Calculated properties

r2SCAN+U gives MnBaP$_2$O$_7$ in P$\bar{1}$, no. 2 a conduction-band effective mass of 0.57 m0.
r2SCAN+rVV10 predicts that Ca4SnSe5 in C2/m has a conduction-band effective mass of 0.45 m0.
DFT-r2SCAN predicts that PbB4O7 in Pmn21 has a conduction-band effective mass of 0.67 m0.
DFT-r2SCAN gives LiNa$_2$F$_3$ in Immm, no. 71 a conduction-band effective mass of 0.64 m0.
r2SCAN+U gives CrGaO$_3$ in C2/c, no. 15 a conduction-band effective mass of 3.30 m0.
DFT-r2SCAN predicts that molybdenum(VI) oxide in Pc, no. 7 has a conduction-band effective mass of 1.30 m0.
r2SCAN+rVV10 gives RbNpCl4 in C2/c a conduction-band effective mass of 0.54 m0.
DFT-r2SCAN gives Ir$_3$Si$_5$ in P2$_1$/c, no. 14 a conduction-band effective mass of 2.80 m0.
DFT-r2SCAN gives Bi$_3$O$_{10}$As$_2$ in P$\bar{1}$, no. 2 a conduction-band effective mass of 3.90 m0.
r2SCAN+rVV10 predicts that K2YAcSe4 in P2/m has a conduction-band effective mass of 0.60 m0.
DFT-r2SCAN predicts that NaSi$_3$As$_3$ in Pbam, no. 55 has a conduction-band effective mass of 0.59 m0.
r2SCAN+U predicts that LiCa2Mn2Si5O14(OH) in P-1 has a conduction-band effective mass of 0.48 m0.